First-principles data

When the Zr-Fe-Pd compound Zr4FePd (P4/mmm) is calculated with DFT (r2SCAN), the DOS near E_F (about ±0.2 eV) is 0.977 states/eV per atom, the degree of spin polarisation around E_F is -27.59 % and the max. atomic spin moment m_s is 1.856 μB.
When the Nb-Mo-Cu-Al compound NbMoCuAl5 (Pmm2) is calculated with DFT (r2SCAN), the atomic volume is 14.9 Å3/atom.
When Mg2Cd2SeS3 (Imm2) is calculated with hybrid DFT (HSE06), the density is 4.720 g/cm³, the mean NN distance is 2.630 Å, the cell length a is 5.398 Å, the b is 5.402 Å, the c lattice constant is 10.82 Å and the mean S–neighbor distance (6 nearest neighbors) is 2.694 Å.
We ran hybrid DFT (HSE06) on the gold antimonide Au2Sb (Fm-3m) and found that its DOS near E_F (about ±0.2 eV) is 0.286 states/eV per atom and its Fermi-surface average of v_F is 11.56 10⁵ m/s.
When V4W2C5Si (P3m1) is calculated with r²SCAN+SOC, the atomic volume is 10.3 Å3/atom.
When Ni5PtCu4Ga2 (C2/m) is calculated with MACE-MPA-0 (machine-learned potential), the Voigt–Reuss–Hill shear modulus is 64.32 GPa, the VRH-averaged elastic modulus E is 170.7 GPa, the frequency of the highest optical mode at Γ in the computed cell is 250.2 1/cm, the alloy formation enthalpy from the Cmmm parent compounds Ni3Cu2Ga and Pt3Cu2Ga is 8.593 meV/atom, the Voigt-Reuss-Hill Poisson ratio ν_VRH is 0.327 and the speed of sound (longitudinal, polycrystalline) is 4.992 km s⁻¹.
We ran optPBE-vdW on the tin hydride SnH4 (C2/c) (at 3 GPa) and found that its wavenumber of the lowest-lying optical phonon at the Brillouin zone centre (negative if imaginary) is 46.53 1/cm.
We ran hybrid DFT (HSE06) on Ba3OS2 (P-3m1) (+1.6% uniaxial strain along [1-100]) and found that its calculated smallest direct gap is 3.209 eV, its strain energy is 0.862 meV/atom and its uniaxial stress σ (positive in tension) is 0.596 GPa.
We ran DFT-LDA on the tantalum indium boride Ta3InB (Pm-3m) and found that its atomic volume is 16.3 Å3/atom.
We ran hybrid DFT (HSE06) on the magnesium lanthanum indium nitride MgLa2InN (P4/mmm) and found that its atomic volume is 23.9 Å3/atom.
When BaAg2SiTeS2Se (Cm) is calculated with DFT (PBEsol), the atomic volume is 24.9 Å3/atom.
When Ag4HF3 (Pm-3m) is calculated with DFT (PBEsol), the electron effective mass m* is 0.38 mₑ.